La/P co-substituted anatase TiO₂ with 1 La and 1 P on the Ti sublattice per 16 f.u., most favorable arrangement found, P1 symmetry, no external stress, a ≤ b in the ideal anatase frame by DFT (PBEsol) (remark: the same calculation in PBEsol on the r2SCAN+rVV10 structure missed its lab check) => optical permittivity along a 6.42, optical permittivity along b 5.84, optical permittivity along c 5.56
a (001) superlattice of anatase TiO2 and ZrO2, 5 and 1 cation planes in turn, stress-free, space group C2221, the ideal anatase cell's axes a ≤ b by DFT-LDA (remark: the same calculation in PBEsol on the r2SCAN+rVV10 structure missed its lab check) => optical permittivity along a 6.52, optical permittivity along b 6.52, optical permittivity along c 5.83